Simulation summary

| Formula | Space group | Case | Method | Remark | Result |
|---|---|---|---|---|---|
| InHgBr4 | P-1, triclinic | - | rev-vdW-DF2 | - | formation energy per atom -0.86 eV/atom |
| SbGaSeTe2 | R3m, rhombohedral | pressure: 4 GPa | DFT-LDA | - | volume 24.5 Å³ per atom |
| YBaO6I | P312, trigonal | - | SevenNet-0 (machine-learned potential) | - | C44 28.81 GPa; ν (Hill average) 0.310; aggregate compressional wave velocity V_P 4.799 km/s; S-wave velocity of the polycrystalline material 2.517 km/s; θ_D from the mean sound velocity 323.5 K |
| Al6NP4As | P3m1, trigonal | - | HSEsol | - | calculated E_g 0.98 eV |
| Ni2Co2RuSi10 | R3m, rhombohedral | (0001) plane strained biaxially by -3.6%, remaining dimensions unchanged | MACE-MPA-0 (machine-learned potential) | - | strain energy per atom 46.63 meV per atom; mean in-plane stress σ_∥ (positive = tensile) -16.63 GPa |
| BiLi3O4 | I4/mmm, tetragonal | - | SevenNet-0 (machine-learned potential) | - | volume 10.5 Å³ per atom |
| Ti2KCsO12I2 | C2, monoclinic | +0.8% biaxial strain parallel to (001) | PET-MAD-S 1.6+D3(BJ) (machine-learned potential) | - | strain energy per atom 0.447 meV per atom; mean in-plane stress σ_∥ (positive = tensile) 0.561 GPa |
| SnGe2Si3N8 | Pm, monoclinic | - | GGA-PBEsol | doubtful | orientationally averaged effective hole mass (harmonic average) 1.429 m_0 |